Computed values

At the HSE06 hybrid DFT level, O3 Sc1 Y1 in #73 shows a net magnetic moment μ of 0.00 μ_B/atom.